DFT results

With PBEsol, we obtain for triclinic Ta4WCrZr2C8 in P-1 (-1.5% biaxial strain in the (001) plane) a volume per atom of 10.8 Å³/atom.